Simulation summary

FeIrPt6 [C2/m], point defect Mn(Fe), 1 in 4 / DFT-HSE06 / DOS within ~0.4 eV of EF: 0.511 states/eV per atom / spin polarisation in the vicinity of the Fermi level: 5.49 % / M_tot per cell: 20.74 μB / largest single-site spin moment (m_max): 4.269 μB
RuAl5 [I4/mcm], Si substituting for Al (2-fold site), 10% Si / DFT-r2SCAN / DOS within ~0.4 eV of EF: 0.358 states/eV per atom
Hf5In3 [Cmmm] / DFT-PBEsol / DOS within ~0.4 eV of EF: 0.799 states/eV per atom
Co2Ni2CuRu2 [Pm] / DFT-HSE06 / DOS within ~0.4 eV of EF: 0.389 states/eV per atom / spin polarisation in the vicinity of the Fermi level: -12.22 % / largest single-site spin moment (m_max): 2.149 μB
Heusler FeCo2Ga, point defect Na(Fe), 1 in 8 / DFT-r2SCAN (remark: doubtful: the average over energy may be far from the value at the Fermi level itself, and can even change the other way) / DOS within ~0.4 eV of EF: 0.653 states/eV per atom / spin polarisation in the vicinity of the Fermi level: -39.86 %
Ba2Pd4SnSb3 [P-4m2], neutral Ba vacancy, 30-atom cell / HISS / DOS within ~0.4 eV of EF: 0.420 states/eV per atom
TiTaRuCo [Pmmm], point defect Mn(Co), 1 in 8 / DFT-HSE06 / DOS within ~0.4 eV of EF: 0.287 states/eV per atom / spin polarisation in the vicinity of the Fermi level: 40.32 % / M_tot per cell: 12.83 μB / largest single-site spin moment (m_max): 1.853 μB
Cu3AsS4 [P-43m], point defect Sb(S), 1 in 16 / DFT (LDA) / DOS within ~0.4 eV of EF: 0.397 states/eV per atom
ZrAg4 [C2/m] / r²SCAN+D3(BJ) / DOS within ~0.4 eV of EF: 0.414 states/eV per atom
Ba2Zn4In3Sn [C222], point defect Ga(Zn) (site 2 of 3), 1 in 12 / DFT-r2SCAN / DOS within ~0.4 eV of EF: 0.368 states/eV per atom
SrCo2Ga9 [P6/mmm], point defect Pd(Co), 1 in 4 / vdW-DF2 / DOS within ~0.4 eV of EF: 0.444 states/eV per atom
TiNb2Co4Ge4 [Imm2] / DFT-PBEsol / DOS within ~0.4 eV of EF: 0.697 states/eV per atom / ΔH_mix relative to Ti3Co4Ge4 (Immm) and Nb3Co4Ge4 (Immm): -6.791 meV per atom